Simulation summary

compound & symmetry & case & method & mean atomic volume [Å^3/atom] \\
\hline
ZrTiN2 & Cmmm & +0.5% biaxial strain in the (010) plane & r²SCAN & 10.9 \\
Pb2SnSe2Te & I4/mmm & - & GGA-PBE & 31.4 \\